Computed values

| Formula | Space group | System | Theory | Result |
|---|---|---|---|---|
| alpha-aluminium oxide | R3̄c | Coᵢ center, q = +2, S = 3/2, approximately Ci symmetry | HSE | net spin magnetization summed over all Al sites -0.01 electrons; net spin magnetization summed over all Co sites 2.61 electrons; net spin magnetization summed over all O sites 0.40 electrons |
| 2H-aluminium nitride | - | B_Al–V_N center, 0 charge state, S = 1/2, symmetry close to Cs | HSE | net spin magnetization summed over all Al sites 0.27 electrons; net spin magnetization summed over all B sites 0.52 electrons; net spin magnetization summed over all N sites 0.21 electrons |